DFT results

Q: What does hybrid DFT (HSE06) give for CaNbO₄ [P2₁/c, #14]?
A: The theoretical minimum direct band gap is 3.87 eV.

Q: What does hybrid DFT (HSE06) give for ZnVP₂S₆ [C2, #5]?
A: The theoretical minimum direct band gap is 3.05 eV.

Q: What does hybrid DFT (HSE06) give for CoF₃ [R3̄c, #167]?
A: The theoretical minimum direct band gap is 4.13 eV, the calculated density is 3.70 g cm⁻³ and the energy above the lowest-energy combination of other phases is -165 meV per atom.
Measurements on it find a density of 3.88 g/cm³ (hexagonal).

Task: estimate the hybrid DFT (HSE06) result for Sc2TiO5 [Cmcm].
Answer: theoretical minimum direct band gap 5.01 eV